Q: What does HSE give for Ir on Ga's site in zinc-blende GaAs in F-43m?
A: The distance from the Ir atom to its nearest neighbour, As (charge +2) is 2.37 Å, the displacement of the Ir atom from the lattice site (charge +2) is 0.08 Å, the distance from the Ir atom to its nearest neighbour, As (charge +1) is 2.38 Å, the displacement of the Ir atom from the lattice site (charge +1) is 0.04 Å, the distance from the Ir atom to its nearest neighbour, As (charge 0) is 2.36 Å and the displacement of the Ir atom from the lattice site (charge 0) is 0.21 Å.

Q: What does DD-RSH-CAM give for Ir on Al's site in CuAu-ordered GaAlAs2 in P-4m2 (an ordered alloy)?
A: The distance from the Ir atom to its nearest neighbour, As (charge +2) is 2.35 Å, the displacement of the Ir atom from the lattice site (charge +2) is 0.06 Å, the distance from the Ir atom to its nearest neighbour, As (charge +1) is 2.37 Å, the displacement of the Ir atom from the lattice site (charge +1) is 0.05 Å, the distance from the Ir atom to its nearest neighbour, As (charge 0) is 2.37 Å and the displacement of the Ir atom from the lattice site (charge 0) is 0.25 Å.